Computed values

| Formula | System | Method | Remark | Mg 2p3/2 XPS binding energy referred to the vacuum level of the surface before adsorption and calibrated to a single measured peak [eV] |
|---|---|---|---|---|
| bare MgO(100) | surface Mg atom (bonded to 5 O, and to O of the adsorbate; 0.2 Å above the adsorbate-free surface's top heavy atom; one of 2 alike) beside intact adsorbed HCOOH, coverage 0.71 per nm² | r2SCAN ΔSCF on r2SCAN+rVV10 geometries | its calibration, in a metal, may not carry over; at best metastable, as a reacted form is lower | 53.63 |